DFT results

[r²SCAN] amorphous In-Zn-O with In:Zn = 2:1, O atom (bonded to 2 In and 2 Zn; to 1 In and 2 Zn without the defect; 3.53 Å from the defect) at an O vacancy holding one H (charge +1; as H on metal; the missing O was bonded to 2 In and 1 Zn; nearest metals Zn at 1.8 Å, In at 2.1 Å, In at 2.6 Å, In at 3.7 Å and Zn at 3.8 Å) (remark: such values missed their lab check; a learned potential made the glass; includes a lasting rearrangement of the glass): C_Q (e²qQ/h) of ¹⁷O = 5.26 MHz, EFG asymmetry parameter η = 0.03
[r²SCAN] amorphous In-Ga-O with In:Ga = 2:1, O atom (bonded to 2 In and 1 Ga at 1.85 to 2.08 Å), melt-quench model no. 3, without defects (remark: such values missed their lab check; a learned potential made the glass): C_Q (e²qQ/h) of ¹⁷O = 5.30 MHz, EFG asymmetry parameter η = 0.26
[r²SCAN] amorphous In-Ga-Zn-O (In:Ga:Zn = 2:3:1), O atom (bonded to 1 In and 2 Ga; 2.53 Å from the defect) at interstitial H (charge -1; as H on metal; nearest metals In at 1.9 Å, In at 2.0 Å, Ga at 3.0 Å, Ga at 3.2 Å and In at 3.4 Å) (remark: such values missed their lab check; a learned potential made the glass; the structure isn't a minimum in HSE06; usually not the lowest form at this charge; the sign means little, as η is near 1): C_Q (e²qQ/h) of ¹⁷O = 4.33 MHz, EFG asymmetry parameter η = 0.95
[r²SCAN] amorphous Ga-Zn-O with Ga:Zn = 1:5, O atom (bonded to 3 Ga; 2.74 Å from the defect) at an O vacancy holding two H (charge 0; as two H on metals; the missing O was bonded to 2 Ga and 1 Zn; nearest metals Ga at 1.8 Å, Zn at 2.0 Å, Ga at 2.8 Å, Zn at 3.2 Å and Zn at 3.3 Å) (remark: such values missed their lab check; a learned potential made the glass; includes a lasting rearrangement of the glass): C_Q (e²qQ/h) of ¹⁷O = 5.08 MHz, EFG asymmetry parameter η = 0.48
[HSE06 on r2SCAN geometries] reduced-density amorphous InGaZnO4 (ρ = 5.24 g cm⁻³), O atom (bonded to 2 In, 1 Ga and 1 Zn; to 1 In, 1 Ga and 1 Zn without the defect; 3.53 Å from the defect) at an O vacancy with one H 2.5 Å away (charge -1; as H on metal; the missing O was bonded to 1 In and 2 Zn; the metals nearest to the vacant site are Zn at 1.2 Å, In at 1.9 Å, Zn at 2.8 Å, Ga at 3.1 Å and Ga at 3.4 Å) (remark: such values missed their lab check; a learned potential made the glass; metals trap two of the electrons, and in HSE06 such forms are almost never as stable as charge +1; the sign means little, as η is near 1): C_Q (e²qQ/h) of ¹⁷O = 2.45 MHz
[r²SCAN] Ga2O3 in the amorphous phase, O atom (bonded to 2 Ga at 1.79 to 1.82 Å), melt-quench model no. 6, without defects (remark: such values missed their lab check; a learned potential made the glass; the sign means little, as η is near 1): C_Q (e²qQ/h) of ¹⁷O = -4.63 MHz, EFG asymmetry parameter η = 0.98
[LAK on r2SCAN geometries] amorphous In-Ga-Zn-O (In:Ga:Zn = 4:1:1), O atom (bonded to 2 In, 1 Ga and 1 Zn; 2.48 Å from the defect) at interstitial H (charge -1; as H on metal; nearest metals Ga at 1.6 Å, Zn at 1.8 Å, In at 2.5 Å, Zn at 2.7 Å and Ga at 3.1 Å) (remark: such values missed their lab check; a learned potential made the glass; usually not the lowest form at this charge; includes a lasting rearrangement of the glass): C_Q (e²qQ/h) of ¹⁷O = 3.01 MHz
[HSE06 on r2SCAN geometries] amorphous In-Ga-Zn-O (In:Ga:Zn = 1:3:2), O atom (bonded to 1 In, 1 Ga and 1 Zn at 1.83 to 2.14 Å), melt-quench model no. 6, without defects (remark: such values missed their lab check; a learned potential made the glass): C_Q (e²qQ/h) of ¹⁷O = 5.02 MHz
[HSE06 on r2SCAN geometries] amorphous In-Ga-Zn oxide (In:Ga:Zn = 1:2:1), O atom (bonded to 2 In and 1 Zn at 1.91 to 2.09 Å), defect-free, quenched sample 5 (remark: such values missed their lab check; a learned potential made the glass): C_Q (e²qQ/h) of ¹⁷O = 4.89 MHz
[r²SCAN] amorphous In-Ga-O with In:Ga = 1:1, O atom (bonded to 4 In at 2.15 to 2.30 Å), melt-quench model no. 7, without defects (remark: such values missed their lab check; a learned potential made the glass): C_Q (e²qQ/h) of ¹⁷O = 2.78 MHz, EFG asymmetry parameter η = 0.68
[LAK on r2SCAN geometries] amorphous In-Zn-O with In:Zn = 5:1, O atom (bonded to 4 In; to 3 In without the defect; 2.66 Å from the defect) at interstitial H (charge -1; as a hydroxyl; nearest metals In at 2.5 Å, In at 2.6 Å, In at 2.6 Å, In at 2.8 Å and In at 2.9 Å) (remark: such values missed their lab check; a learned potential made the glass; it may ionize in a larger cell; metals trap two of the electrons, and in HSE06 such forms are almost never as stable as charge +1; the sign means little, as η is near 1): C_Q (e²qQ/h) of ¹⁷O = -1.12 MHz
[LAK on r2SCAN geometries] amorphous Ga-Zn-O with Ga:Zn = 2:1, O atom (bonded to 2 Ga and 1 Zn; 3.11 Å from the defect) at an O vacancy (charge 0; the missing O was bonded to 3 Ga; nearest metals Ga at 1.4 Å, Ga at 2.2 Å, Ga at 2.8 Å, Zn at 3.3 Å and Ga at 3.3 Å) (remark: such values missed their lab check; a learned potential made the glass): C_Q (e²qQ/h) of ¹⁷O = 4.17 MHz
[LAK on r2SCAN geometries] amorphous In-Zn-O with In:Zn = 1:2, O atom (bonded to 3 In and 1 Zn; 3.75 Å from the defect) at an O vacancy with two H 4.3 Å away (charge 0; as two H on metals; the missing O was bonded to 4 In; the metals nearest to the vacant site are In at 2.2 Å, In at 2.7 Å, In at 2.7 Å, In at 2.9 Å and Zn at 3.0 Å) (remark: such values missed their lab check; a learned potential made the glass; includes a lasting rearrangement of the glass): C_Q (e²qQ/h) of ¹⁷O = 2.28 MHz
[HSE06 on r2SCAN geometries] amorphous In-Ga-Zn-O (In:Ga:Zn = 1:3:6), O atom (bonded to 1 Ga and 3 Zn at 1.88 to 2.10 Å) (the lower in coupling of 2 such), melt-quench model no. 8, without defects (remark: such values missed their lab check; a learned potential made the glass): C_Q (e²qQ/h) of ¹⁷O = -2.00 MHz
[LAK on r2SCAN geometries] amorphous Ga-Zn-O with Ga:Zn = 5:1, O atom (bonded to 3 Ga; 3.25 Å from the defect) at interstitial H (charge -1; as a hydroxyl; nearest metals Zn at 2.3 Å, Ga at 2.3 Å, Ga at 2.4 Å, Ga at 2.7 Å and Ga at 3.0 Å) (remark: such values missed their lab check; a learned potential made the glass; metals trap two of the electrons; includes a lasting rearrangement of the glass): C_Q (e²qQ/h) of ¹⁷O = 5.03 MHz
[r²SCAN] amorphous Ga-Zn-O with Ga:Zn = 1:2, O atom (bonded to 4 Zn; 3.13 Å from the defect) at interstitial H (charge -1; as a hydroxyl; nearest metals Zn at 2.4 Å, Zn at 2.6 Å, Zn at 2.6 Å, Zn at 2.6 Å and Zn at 2.7 Å) (remark: such values missed their lab check; a learned potential made the glass; metals trap two of the electrons, and in HSE06 such forms are almost never as stable as charge +1; includes a lasting rearrangement of the glass): C_Q (e²qQ/h) of ¹⁷O = 1.55 MHz, EFG asymmetry parameter η = 0.75
[HSE06 on r2SCAN geometries] amorphous In-Ga-Zn-O (In:Ga:Zn = 1:4:1), O atom (bonded to 3 Ga at 1.86 to 2.05 Å), melt-quench model no. 8, without defects (remark: such values missed their lab check; a learned potential made the glass): C_Q (e²qQ/h) of ¹⁷O = 5.29 MHz
[r²SCAN] amorphous In-Zn-O with In:Zn = 1:1, O atom (neighbours Zn at 1.95 Å (which has 4 O), In at 2.07 Å (5 O), In at 2.14 Å (6 O), In at 2.25 Å (5 O); 2.55 Å from the defect) at an O vacancy (charge 0; the missing O was bonded to 3 In and 1 Zn; nearest metals Zn at 1.6 Å, In at 2.0 Å, In at 2.0 Å, In at 2.9 Å and In at 3.1 Å) (remark: such values missed their lab check; a learned potential made the glass; the sign means little, as η is near 1): C_Q (e²qQ/h) of ¹⁷O = -1.56 MHz, EFG asymmetry parameter η = 1
[HSE06 on r2SCAN geometries] amorphous In-Ga oxide (In:Ga = 1:5), O atom (bonded to 2 In and 2 Ga; 3.39 Å from the defect) at interstitial H (charge -1; as a hydroxyl; nearest metals Ga at 2.5 Å, Ga at 2.5 Å, Ga at 2.6 Å, Ga at 2.6 Å and Ga at 2.9 Å) (remark: such values missed their lab check; a learned potential made the glass; metals trap two of the electrons, and in HSE06 such forms are almost never as stable as charge +1; includes a lasting rearrangement of the glass): C_Q (e²qQ/h) of ¹⁷O = -2.83 MHz
[HSE06 on r2SCAN geometries] amorphous In-Zn oxide (In:Zn = 1:5), O atom (bonded to 1 In and 3 Zn; 2.75 Å from the defect) at interstitial H (charge -1; as H on metal; nearest metals Zn at 1.7 Å, In at 1.9 Å, In at 2.8 Å, Zn at 2.8 Å and Zn at 2.9 Å) (remark: such values missed their lab check; a learned potential made the glass; usually not the lowest form at this charge): C_Q (e²qQ/h) of ¹⁷O = -3.18 MHz
[HSE06 on r2SCAN geometries] amorphous In-Ga-Zn-O (In:Ga:Zn = 3:2:1), O atom (neighbours Ga at 1.89 Å (which has 5 O), Ga at 1.96 Å (5 O), In at 2.33 Å (5 O), In at 2.64 Å (6 O); 2.73 Å from the defect) at interstitial H (charge -1; as H on metal; nearest metals In at 1.9 Å, In at 2.2 Å, In at 2.7 Å, In at 2.8 Å and Ga at 2.9 Å) (remark: such values missed their lab check; a learned potential made the glass; usually not the lowest form at this charge): C_Q (e²qQ/h) of ¹⁷O = 3.78 MHz, EFG asymmetry parameter η = 0.44
[HSE06 on r2SCAN geometries] amorphous Ga-Zn-O with Ga:Zn = 1:1, O atom (of a hydroxyl; neighbours Ga at 1.89 Å (which has 4 O), Zn at 2.01 Å (4 O), Zn at 2.25 Å (4 O); H at 1.011 Å; 1.01 Å from the defect) at interstitial H (charge +1; as a hydroxyl; nearest metals Ga at 2.3 Å, Zn at 2.4 Å, Zn at 2.5 Å, Ga at 2.7 Å and Ga at 2.8 Å) (remark: such values missed their lab check; a learned potential made the glass; the sign means little, as η is near 1): C_Q (e²qQ/h) of ¹⁷O = 4.44 MHz, EFG asymmetry parameter η = 0.72
[HSE06 on r2SCAN geometries] amorphous In-Ga-O with In:Ga = 1:2, O atom (bonded to 3 Ga; 3.90 Å from the defect) at an O vacancy with two H 3.5 and 4.1 Å away (charge 0; as two H on metals; the missing O was bonded to 1 In and 2 Ga; the metals nearest to the vacant site are Ga at 2.0 Å, In at 2.0 Å, Ga at 2.3 Å, In at 3.0 Å and In at 3.5 Å) (remark: such values missed their lab check; a learned potential made the glass): C_Q (e²qQ/h) of ¹⁷O = 6.78 MHz
[LAK on r2SCAN geometries] amorphous In-Ga-Zn-O (In:Ga:Zn = 3:1:1), O atom (bonded to 3 In and 1 Zn; 3.90 Å from the defect) at an O vacancy (charge +2; the missing O was bonded to 2 In and 2 Zn; nearest metals In at 2.0 Å, In at 2.2 Å, Zn at 2.6 Å, Zn at 2.9 Å and Zn at 3.1 Å) (remark: such values missed their lab check; a learned potential made the glass; includes a lasting rearrangement of the glass): C_Q (e²qQ/h) of ¹⁷O = 2.95 MHz